First-principles data

| Formula | Symmetry | System | Theory | Remark | CBM depth below vacuum [eV] | lab value |
|---|---|---|---|---|---|---|
| orthorhombic gallium aluminum phosphide (Ga4AlP5) | Imm2, no. 44 | (100) surface plane, 5.8 Å film | PBE | - | 4.95 | - |
| rhombohedral C(10-11) surface | R-3, no. 148 | 10.3 Å film, hydrogen-capped | PBE | - | 0.40 | - |
| tetragonal tin tungsten oxide (SnWO4) | I41md, no. 109 | (110) surface plane, 9.5 Å film | optB86b-vdW | - | 4.39 | - |
| Ge2N2O | - | slab model of the (110) surface, about 9 Å thick, with P for the outermost N | PBE | - | 4.98 | - |
| BaLi2GeS4 | I-42m | (100) surface, 13.4 Å film | r2SCAN+D3(BJ) | - | 3.74 | - |
| Sc2S2Se | I-4m2 | (100) surface, 3.8 Å film | LDA | - | 4.66 | - |
| orthorhombic Sb2Se3 | Pnma, no. 62 | nanosheet, 1 layer | rev-vdW-DF2 | - | 4.55 | Sb2Se3 (Pnma): electron affinity = 4.15 eV |
| monoclinic Al8Te2Se3S3 | Cm, no. 8 | nanosheet, 1 layer | LDA | doubtful | 4.14 | - |